First-principles data

RuCl4* + Si(CH3)3* → RuCl3* + SiCl(CH3)3* on Ru(0001) was studied in rev-vdW-DF2 (remark: this method missed its lab check; close to its periodic image, so may depend on the cell's size; the barrier may be too low, as DFT didn't follow the whole path; only an estimate, as no saddle converged), where its transition-state energy relative to the separately adsorbed reactants equals 2.51 eV.
A surface Al atom (bonded to 3 N, and to Cl of the adsorbate; 0.1 Å below the adsorbate-free surface's top heavy atom) beside reacted SiH2Cl2 (split into ClH2Si (on Al and N) and Cl (on Al)) on clean (10-10)-oriented AlN surface (1.08 nm⁻² coverage) was studied in r2SCAN ΔSCF on r2SCAN+rVV10 geometries (remark: its lab check passed, but had no case like this; other products may be lower), where its Al 2p3/2 chemical shift referenced to the substrate's own Al 2p3/2 line equals 0.47 eV, its Al 2p3/2 core-level shift excluding final-state screening, relative to the same line of the substrate equals 0.32 eV and its final-state contribution to the Al 2p3/2 core-level shift relative to the substrate peak equals 0.15 eV.